{"compound": "the reaction CCHCH2CCCHCHC* → CCH2CHC* + CCHCHC* on Ru(0001)", "method": "rev-vdW-DF2", "remark": "not checked against measurements", "reaction energy (each species adsorbed separately) [eV]": -0.50}